DFT results

We ran DFT-r2SCAN on an In atom (bonded to 5 O; to 6 O without the defect; 2.57 Å from the defect) at an O vacancy (charge 0; the missing O was bonded to 3 In and 1 Ga; nearest metals Ga at 1.8 Å, In at 2.0 Å, In at 2.3 Å, In at 2.6 Å and Ga at 3.6 Å) in glassy InGaZnO4 (remark: not checked against measurements; a learned potential made the glass; it may ionize in a larger cell; with the core hole its sign may differ) and found that its initial-state indium 1s core-electron binding energy minus its mean value in the film without defects is 0.40 eV and its initial-state contribution to the In 1s binding energy shift, referenced to the same atom with no defect present is 0.04 eV.
When La_Mo in free-standing monolayer 2H-MoS2 is calculated with rev-vdW-DF2 (remark: such values missed their lab check), the (+1/0) donor level above the valence band is -0.07 eV, the (+1/0) donor level below the conduction band is 1.80 eV, the CTL (+1/0) w.r.t. vacuum is -6.23 eV, the (0/−1) acceptor level above the valence band is 0.72 eV, the (0/−1) acceptor level below the conduction band is 1.01 eV and the CTL (0/-1) w.r.t. vacuum is -5.44 eV.
We ran DFT-HSE06 on C in an interstitial position in beta-Si3N4 (μ_tot(q = -1) = 1 μB, μ_tot(q = -2) = 0 μB, q = -1 in a metastable atomic configuration) (remark: such energies were too low in their lab check) and found that its vertical luminescence energy for conduction-band electron capture, initial defect charge -1 is 1.47 eV, its Franck-Condon photoionization energy for electron release from charge -2 is 4.17 eV, its vertical PL energy, valence band hole captured by the defect at q = -2 is 1.60 eV and its E_abs for hole photoemission to the valence band from q = -1 (vertical) is 4.30 eV.
When rutile TiO2 with 2 Sc_Ti and 1 V_O per 8-f.u. cell (pseudomorphic (110) film on SnO2, lowest-energy arrangement identified, monoclinic Cm) is calculated with DFT-PBEsol (remark: not checked against measurements; for one orientation of the dopants), the elastic strain energy relative to the stress-free state is 141.2 meV per formula unit, the in-plane stress (σxx + σyy)/2 (tensile positive) is 13.3 GPa, the in-plane lattice-mismatch strain via basal parameter a (negative if compressive) is 2.64 % and the in-plane film strain due to the mismatch in c (positive if tensile) is 5.53 %.
We ran scalar-relativistic LDA on the isolated neutral Tl–Bi diatomic system (ΔE = E_pair − ΣE_atom, lowest electronic state identified) (remark: not checked against measurements; lacks spin-orbit coupling, which matters here) and found that its V(r = 1.2 Å) is 177.8 eV, its V(r = 1.3 Å) is 114.4 eV, its V(r = 1.4 Å) is 73.80 eV, its V(r = 1.5 Å) is 47.54 eV, its V(r = 1.6 Å) is 30.40 eV and its V(r = 1.8 Å) is 11.73 eV.
We ran PBE0-D3(BJ)//ωB97X-D3(BJ) on the gas-phase dissociative electron attachment e⁻ + AlMe2(CF3) → AlMe(CF3)⁻ + CH3 (remark: not checked against measurements) and found that its thermodynamic threshold energy at 0 K is 1.85 eV.
We ran TASK on an O vacancy near the interface of amorphous HfO2 on amorphous InGa3Zn2O8 (4.1 Å into the amorphous InGa3Zn2O8 from interface 1, at a site bonded to 1 Ga + 2 In) (remark: one site in one model; the glass itself may hold the carrier; a nearby site is lower; a lower structure may be missing; the same calculation in HSE06 missed its lab check) and found that its +2/0 CTL referenced to the VBM of amorphous InGa3Zn2O8 is 2.24 eV.
When gaseous Ru(CO)3(thf)⁺ (doublet, cation of: tricarbonyl(tetrahydrofuran)ruthenium) is calculated with ωB97X-D3(BJ), the θ_max(C–Ru–O) is 180 deg.
We ran r2SCAN-D4//ωB97X-D3(BJ) on gaseous Nb(NH2)4 (name: tetraamidoniobium) (remark: not checked against measurements; a ground state's spin is unsure; the ion is at best metastable) and found that its electron affinity E(optimized neutral) − E(optimized anion) is -0.37 eV and its anion VDE is 0.65 eV.
We ran RPBE ΔSCF on r2SCAN+rVV10 geometries on an O atom (in O3Ru; bonded to Ru, and to Pt of the surface; one of 2 alike) of the adsorbed product of the step RuO4 → RuO3* + O* on uncovered (111) face of platinum (0.94 nm⁻² coverage) (remark: its lab check passed, but had no case like this; the program warned about the relaxation's electronic state; the product may have lower forms) and found that its Fermi-referenced O 1s XPS binding energy calibrated to a single measured peak is 529.88 eV.
When interstitial Ru in monoclinic As2Se3 in P21/c is calculated with DD-RSH-CAM (remark: a lower state may be missing; this method missed its lab check on levels), the ZPL position for electron capture by a center of charge +2 is 1.21 eV, the E_rel (e⁻ capture at q = +2) is 0.23 eV, the average vibrational quantum for electron capture by a centre of charge +2 is 12 meV, the lower bound on the Huang–Rhys factor S for electron capture in charge state +2 is 19.0, the classical activation energy for non-radiative electron capture by a centre of charge +2 is 1.04 eV and the luminescence band maximum for radiative capture of an electron by the defect with charge +2 is 0.98 eV.
We ran ωB97X-D3(BJ) on gaseous RhH3⁻ (doublet, anion of: rhodium trihydride) and found that its harmonic wavenumber of normal mode 1 of 6 in order of increasing frequency is 296 cm⁻¹, its harmonic wavenumber of normal mode 2 of 6 in order of increasing frequency is 666 cm⁻¹, its harmonic wavenumber of normal mode 3 of 6 in order of increasing frequency is 687 cm⁻¹, its harmonic wavenumber of normal mode 4 of 6 in order of increasing frequency is 1356 cm⁻¹, its harmonic wavenumber of normal mode 5 of 6 in order of increasing frequency is 1704 cm⁻¹ and its harmonic wavenumber of normal mode 6 of 6 in order of increasing frequency is 2147 cm⁻¹.
We ran RPBE ΔSCF on r2SCAN+rVV10 geometries on a Cl atom (bonded to Si and Co of the surface; one of 2 alike) of reacted SiCl4 (split into Cl2Si (on Co) and 2 × Cl (on Co and Si)) on clean CoSi2(111) surface with Si–Co–Si trilayer termination (0.91 nm⁻² coverage) (remark: not checked against measurements; other products may be lower) and found that its Cl 2p3/2 XPS chemical shift referenced to Cl bonded to Si in the free SiCl4 molecule after addition of the adsorbate-free surface's work function is -2.78 eV.
When the reaction Si-N + H2 → Si-H + H-N of one molecule with one Si-N bond in amorphous Si44N62H26 (a model of SiN:H at 20 at.% H concentration) (single typical site: bond length 1.71 Å, Si under attack with 4 N neighbors, departing N with 3 Si neighbors and angles to the bond of 111° and 131°) is calculated with PBE0-D3(BJ) on r2SCAN+rVV10 geometries (remark: the glass is a bond-switching model; the attacked bond doesn't fully break), the calculated Γ-point electronic gap of the cell in the reaction's final state is 5.81 eV.
We ran r2SCAN ΔSCF on r2SCAN+rVV10 geometries on an N atom (in C6H18N3Sn; bonded to 2 C and Sn; accepting an H bond from O; one of 2 alike) of the adsorbed product of the step O-H* + Sn(NMe2)4 → O-Sn(NMe2)3* + HNMe2 on silanol-terminated SiO2 (α-cristobalite, (101) face) with 4.9 single ≡Si–OH sites per nm² (0.61 nm⁻² coverage) (remark: not checked against measurements; the product may have lower forms) and found that its N 1s CLS w.r.t. N coordinated to 2 C and 1 Sn in a free Sn(NMe2)4 molecule is 1.32 eV, its initial-state N 1s binding-energy shift vs. N bound to 2 C and Sn in gas-phase TDMASn is 1.85 eV and its final-state (screening) part of the N 1s shift (relative to N bonded to 2 C and Sn in gaseous Sn(NMe2)4) is -0.53 eV.
We ran CCSD(T)//ωB97X-D3(BJ) on the gas-phase dissociative electron attachment e⁻ + Nb(NtBu)H2 → Nb(NtBu)H⁻ + H (remark: not checked against measurements; some of this molecule's thresholds have a large triples correction; a ground state's spin is unsure) and found that its thermodynamic threshold energy at 0 K is 2.21 eV.
We ran PBEsol on HSE06 geometries on F on C's site next to a vacancy of Si in 4H-SiC in P63mc (4H polytype, charge 0, spin 1/2, on the hexagonal site of C and the quasi-cubic site of Si, about C1 symmetry, nucleus: F with 2 Si at 1.89 to 1.94 Å, part of the defect, 3.48 Å from the atom with the most spin) (remark: in a test radical the isotropic part was over 25% off the all-electron value) and found that its Fermi contact hyperfine constant for ¹⁹F is -5.39 MHz and its anisotropic ¹⁹F hyperfine constant b (A∥ = a + 2b) is 0.99 MHz.
We ran RPBE//rev-vdW-DF2 on the reaction Ti(N(CH3)2)3* → Ti(N(CH3)2)2* + N(CH3)2* on Si-terminated C49-TiSi2(021) (axes a < c < b) (remark: this method puts whole depositions too far uphill) and found that its reaction energy at infinite separation of the adsorbed species is -0.59 eV.
When gaseous Fe(acac)2⁺ (sextet, cation of: bis(acetylacetonato)iron) is calculated with B2GP-PLYP-D3(BJ)//ωB97X-D3(BJ), the quartet-state electronic energy with respect to the sextet state is 0.41 eV.
When the gas-phase reaction SiH2(CH3)2 → SiHCH3 + CH4 is calculated with transition-state theory on ωB97M-V//PBE0-D3(BJ) with Lindemann falloff (remark: this method missed its lab check on main-group rates), the log10 k (s⁻¹) at 300 °C in 100 Pa N2 is -14.4.
When the surface reaction CH3OH(ad) → CH2OH(ad) + H(ad) on ethylbenzene-modified Ru(0001) (1.3 molecules nm⁻²) (1.59 nm² cell, PhEt: ethylbenzene) is calculated with optB88-vdW//rev-vdW-DF2 (remark: the same calculation in rev-vdW-DF2 missed its lab check on clean surfaces' barriers; the clean surface's cell may differ in width), the coverage-induced shift of the transition-state energy from its clean-surface value, both relative to the gas phase is 0.21 eV.
We ran rev-vdW-DF2 on Re4 cluster adsorbed on clean alpha-Al2O3(0001) (prior to any reaction with the substrate) (remark: the same calculation in r2SCAN+rVV10 missed its lab check; the flat form isn't level) and found that its energy of the heaped or upright form less the flat-lying form is -0.28 eV.
We ran optB88-vdW//rev-vdW-DF2 on breakdown of COH already adsorbed on Al/Sc-terminated Al3Sc(111) into OH* and adsorbed C (remark: the same calculation in rev-vdW-DF2 missed its lab check; no saddle, as the path falls straight to the products) and found that its peak energy of the proposed reaction pathway with respect to the adsorbed reactant is 0.44 eV.
When the reaction [C8H20NSi]* + HfCp(NMe2)3 → NMe2* + [C8H20NSi]Hf(C5H5)(NMe2)2* (HfCp(NMe2)3 = (cyclopentadienyl)tris(dimethylamido)hafnium) at a full inhibitor layer of butyl(dimethylamino)dimethylsilane (bound by SiMe2(nBu)(NMe2) → SiC8H20N* + ½ H2; 1.3 per nm²) on clean (111) facet of Cu (1.48 nm² slab cell, gas phase at 10 Pa) is calculated with transition-state theory on r2SCAN+rVV10 (remark: not checked against measurements; a structure isn't fully relaxed; from a constrained structure, not a true saddle; with estimated vibrations), the log10 of the forward prefactor in s⁻¹ at 250 °C, with the adsorbed state as the initial state is 12.7 and the decadic logarithm of the rate coefficient in s⁻¹ for reaction out of the adsorbed state at 250 °C is -13.5.